1. CuAlSTe [Cc]: PET-OMat-S (machine-learned potential) bulk modulus 63 GPa